Task: estimate the r²SCAN result for ZrCuSi (Pnma).
Answer: modulus of rigidity 92 GPa and Young's modulus 231 GPa

Task: estimate the r²SCAN result for Cu4AgAu3 (#139).
Answer: modulus of rigidity 34 GPa and Young's modulus 96 GPa

Q: What does r²SCAN give for MoB2O6 (#17)?
A: The modulus of rigidity is 23 GPa and the Young's modulus is 54 GPa.

Q: What does r2SCAN+rVV10 give for La4GeS3 (I4/mmm)?
A: The modulus of rigidity is 45 GPa and the Young's modulus is 112 GPa.